First-principles data

Compound, Space group, Case, Functional, Remark, Result
SrIn2SnO6, R-3, -, r²SCAN, -, ion-clamped dielectric constant 3.42; ε_ion 5.64; n 1.85; optical anisotropy Δn 0.218; reflectivity below the band gap 0.089; αe 16.6 Å³ per formula unit
murdochite-type MnNi₆O₈, #225, evaluated at temperature T = 600 K, r2SCAN+U, -, third- to second-order force ratio F3/F2 in percent at classical thermal displacements 21; four-phonon percentage of the total scattering rate of heat-carrying phonons 11; 100 × κC/(κP + κC) 9
BaAl4O7, Pnma, -, r²SCAN, -, rms atomic displacement of barium per Cartesian direction at 0 K 0.045 Å; rms atomic displacement of aluminum per Cartesian direction at 0 K 0.045 Å; rms atomic displacement of oxygen per Cartesian direction at 0 K 0.060 Å
ZrSrF₆, #67, holes, HSE06 + spin-orbit coupling, -, "S (600 K, doping 1e+18 cm⁻³) 794 μV/K; S (600 K, doping 1e+19 cm⁻³) 596 μV/K; S (600 K, doping 1e+20 cm⁻³) 398 μV/K; S (600 K, doping 1e+21 cm⁻³) 207 μV/K"
Ca₄Sb₂Te, #122, -, HSE06 + spin-orbit coupling, -, Seebeck coefficient along a at zero doping and T = 900 K 548 μV/K; undoped c-axis Seebeck coefficient at 900 K 433 μV/K
HfZrSi2O8, I-4m2, -, r²SCAN, signs depend on the cell's orientation, d15 0.2 pC/N; d31 0.0 pC/N
MoZr₂O₆, #2, -, r2SCAN+U, -, frequency of the highest phonon mode 779 cm⁻¹; average phonon frequency 377 cm⁻¹; Debye temperature θD from the average phonon frequency 724 K; maximum phonon gap 13 cm⁻¹; zero-point energy correction 70.2 meV atom⁻¹; specific heat cv at 298 K 0.450 J g⁻¹ K⁻¹
RhNi₂La₄, #43, -, r²SCAN, -, superconducting transition temperature for μ* = 0.10 9.1 K; superconducting transition temperature for μ* = 0.16 7.0 K
Y₂MnO₈As, #119, -, r2SCAN+U, without LO-TO splitting, maximum zone-center phonon frequency (no LO-TO splitting) 882 cm⁻¹
IrV₃Hf₂, #166, -, r²SCAN, -, electron-phonon coupling strength 0.16; partial λ of the lowest three phonon branches relative to λ_tot 13 %; superconducting Tc 0.00 K; superconducting Tc from anisotropic theory 0.00 K; γ (with electron-phonon mass enhancement) 6.3 mJ/(K² mol of formula units); total density of states at EF (spin up + spin down) 0.38 per eV per atom
TiSrBaSe₄, #11, holes, r2SCAN + spin-orbit coupling, -, maximum power factor per unit relaxation time (PF/τ) at 300 K 15 ×10¹⁰ W/(m K² s); maximum power factor per unit relaxation time (PF/τ) at 600 K 29 ×10¹⁰ W/(m K² s); maximum power factor per unit relaxation time (PF/τ) at 900 K 35 ×10¹⁰ W/(m K² s)
PdZrGe, #62, conduction electrons, HSE06 + spin-orbit coupling, -, "S (600 K, doping 1e+18 cm⁻³) -18 μV/K; S (600 K, doping 1e+19 cm⁻³) -20 μV/K; S (600 K, doping 1e+20 cm⁻³) -35 μV/K; S (600 K, doping 1e+21 cm⁻³) -48 μV/K"
In₂ZnTe₂Se₂, #1, evaluated at temperature T = 600 K, r2SCAN+rVV10, -, ω at 50% κph accumulation 29 cm⁻¹; ω at 90% κph accumulation 56 cm⁻¹
purple gold (Al₂Au), -, "Al 2p level, reference: aluminium, in space group 225", r²SCAN, -, XPS binding energy referenced to EF 72.93 eV; shift in binding energy 0.23 eV; initial-state term of the binding energy shift ΔEB 0.08 eV; final-state contribution to the core-level shift 0.15 eV
ZnMgSeS, #160, -, r²SCAN, -, computed energy gap 2.53 eV
ZrGeO₄, #88, -, r²SCAN, -, ∂Pa/∂T at constant strain at 300 K 3.1 MPa/K; temperature derivative of thermal pressure in the b direction at 300 K 3.1 MPa/K; thermal pressure slope ∂Pth/∂T along c at 300 K 3.3 MPa/K